hybrid DFT (HSE06) gives InGaN₂ (space group #115) (remark: doubtful: it includes the strain energy of another functional's geometry) an excess enthalpy over a mechanical mixture of F4̄3m InN and F4̄3m GaN of 52.24 meV per atom.